{"compound": "In2Te", "space_group": "No. 164", "method": "r²SCAN+rVV10", "theoretical density [g/cm^3]": 6.56, "ΔE vs. competing phases [meV/atom]": 24, "cohesive energy per atom [eV per atom]": 2.87, "density of states at the Fermi level [per eV per atom]": 0.32, "measured": "In2Te (phase not stated): density = 6.47 g/cm³"}